When FeCoB glass (atomic ratio Fe:Co:B = 58:21:21) is calculated with DFT (r2SCAN) (remark: a learned potential made the glass), the Young's modulus is 174.041 GPa.
We ran DFT (r2SCAN) on WZrAl glass (atomic ratio W:Zr:Al = 48:38:14) (remark: a learned potential made the glass) and found that its Young's modulus is 105.876 GPa.